{"compound": "monoclinic La3Ni2TaO9 (lanthanum nickel tantalum oxide)", "space_group": "P21/c, monoclinic", "method": "r2SCAN+U", "net magnetization [Bohr magnetons per atom]": 0.00}
{"compound": "trigonal NaLuF4 (sodium lutetium fluoride)", "space_group": "P3, trigonal", "method": "DFT (r2SCAN)", "net magnetization [Bohr magnetons per atom]": 0.00}